DFT results

KPaAs2 (R-3m), elements: K and Pa / r²SCAN+rVV10 / energy of the cheapest swap of K and Pa 3.49 eV